First-principles data

Q: What does LDA give for Mn substituting for Si at the (101) twin boundary in C54 TiSi2 (1.24 solute atoms per nm², with a the shortest axis and c the longest)?
A: The magnetic moment of the Mn solute is 2.40 μB.

Task: estimate the LC-ωPBE-D3(BJ)/SMD//B3LYP-D4 result for HCl-induced splitting of Ti(OH)₃-OTi(OH)₃ (TiO₂ model cluster) at its Ti–O bond under aqueous conditions (with 3 extra waters treated explicitly, 1 mol L⁻¹ preassembled etchant, metal first coordinates the incoming group) (remark: this method missed its lab check; the change with temperature is unreliable; the metal has fewer neighbors than in many solids, so may react far more easily than its film; the metal may hold too few waters; ωB97M-V's barriers on metals are below measured ones; forms with a further bridge, which can be much lower, were left out).
Answer: log10 of the Eyring rate per bond in s⁻¹ (80 °C, 1 mol/L of preassociated etchant) 7.0

Q: What does r2SCAN+rVV10 give for tetragonal (P42/nmc) ZrO2 with Sc on 6.25% of the cation sites and Cl on 3.12% of the anion sites (stress-free, one quasi-random Zr30Sc2O62Cl2 cell) (remark: this method missed its lab check; the tetragonal cell is distorted, and is tetragonal only on average)?
A: The energy relative to the polar Pca21 phase is 31.9 meV per formula unit.

Q: What does HISS give for Niᵢ in monoclinic HfO₂ (No. 14) (μ_tot(q = +2) = 0 μB, μ_tot(q = +1) = 1 μB) (remark: a lower electronic state was found; the host also self-traps holes; such values missed their lab check)?
A: The emission width at 0 K (hole capture at charge +1) is 0.64 eV.

Task: estimate the r2SCAN on r2SCAN+rVV10 geometries result for a C atom (bonded to 3 H and C; 0.4 Å below the adsorbate-free surface's top heavy atom; one of 2 alike) of intact adsorbed AlEt3 on amorphous SiO₂ after drying, with 1.4 free OH/nm² and exposed, strained Si centers (surface concentration Γ = 0.69 nm⁻²) (remark: one small patch, and a learned potential made the glass; the surface is metastable, as it has a lower form; at best metastable, as a reacted form is lower).
Answer: Bader charge of C (ground state) 0.05 e, Bader charge of C (with the core hole, counting its charge) -1.07 e, adsorbate's gain of Bader electrons with the core hole (which overstates the charge transfer) 0.05 and range of the initial-state C 1s shifts over the like atoms (highest less lowest) 0.20 eV

Task: estimate the TASK result for aluminum vacancy near the Al₂O₃/Al₀.₂₅Ga₀.₇₅N(0001) interface (0.8 Å inside Al₀.₂₅Ga₀.₇₅N from its Ga-polar (0001) interface with Al₂O₃ (interface 1), bonded to 3 N and 1 O) (remark: one site in one model; a metastable level in HSE06; includes a wider rearrangement of the stack; not converged with the cell's size; the same calculation in HSE06 missed its lab check).
Answer: transition level above valence band of Al0.25Ga0.75N (+2/-1) 1.32 eV

Task: estimate the r2SCAN with HSE06 band edges result for Rh_Hf in Hf1 O4 Zr1 (No. 4) (ordered alloy) (remark: not converged with the cell's size; less sure for a partly filled d or f shell; a charge may not be stable; the carriers may be the host's own; the host's gap may be too narrow).
Answer: transition level above valence band (+3/+2) 0.02 eV and transition level below conduction band (+3/+2) 5.69 eV

Task: estimate the LAK on r2SCAN geometries result for an O atom (bonded to 2 In and 1 Zn; 3.83 Å from the defect) at interstitial H (charge -1; as a hydroxyl; nearest metals Zn at 2.5 Å, In at 2.8 Å, Zn at 2.9 Å, Zn at 3.1 Å and In at 3.1 Å) in indium zinc oxide (amorphous, 1 In per 2 Zn) (remark: such values missed their lab check; a learned potential made the glass; it may ionize in a larger cell; metals trap two of the electrons, and in HSE06 such forms are almost never as stable as charge +1).
Answer: quadrupole coupling C_Q of ¹⁷O 2.82 MHz

Task: estimate the r2SCAN + Kubo-Greenwood on PBEsol geometries result for antisite disorder in RuAl (Pm-3m) (long-range order parameter 0.91, where 1 is ordered and 0 random, begun with parallel moments, atoms at rest, averaged over directions, two spin channels in parallel) (remark: not checked against measurements; spin mixing could raise it; this functional tends to overestimate metals' moments).
Answer: residual resistivity 42.4 μΩ cm

Task: estimate the LAK on r2SCAN geometries result for an In atom (neighbours O at 2.02, 2.10 and 2.30 Å; H at 1.90 Å; nearest metal In at 3.06 Å; 1.77 Å from the defect) at an O vacancy holding one H (charge 0; as H on metal; the missing O was bonded to 3 In; nearest metals In at 1.8 Å, In at 2.3 Å, In at 2.3 Å, Zn at 3.1 Å and In at 3.5 Å) in indium zinc oxide (amorphous, 2 In per 1 Zn) (remark: not checked against measurements; a learned potential made the glass; it may ionize in a larger cell; the isotropic part lacks core polarization; this form is never the stable one in HSE06).
Answer: isotropic ¹¹⁵In hyperfine coupling 792 MHz, principal ¹¹⁵In hyperfine value (smallest in size) 723 MHz, principal ¹¹⁵In hyperfine value (middle in size) 734 MHz and principal ¹¹⁵In hyperfine value (largest in size) 920 MHz

Q: What does r2SCAN+rVV10 with HSE06 band edges give for Na_Mg in Cd1 Mg3 Te4 (No. 215) (atomically ordered alloy, each species in equilibrium with its pure elemental phase) (remark: not checked against measurements)?
A: The formation energy with Fermi level in mid gap is 0.88 eV and the most stable charge with Fermi level in mid gap is -1 e.

Task: estimate the HSE06 on r2SCAN geometries result for a Zn atom (bonded to 4 O; 3.98 Å from the defect) at an O vacancy (charge +2; the missing O was bonded to 1 Ga and 2 Zn; nearest metals Zn at 2.2 Å, Zn at 2.3 Å, Ga at 2.7 Å, Ga at 3.1 Å and Zn at 3.3 Å) in amorphous Ga-Zn oxide (Ga:Zn = 1:5) (remark: such values missed their lab check; a learned potential made the glass; includes a lasting rearrangement of the glass).
Answer: quadrupole coupling C_Q of ⁶⁷Zn 27.2 MHz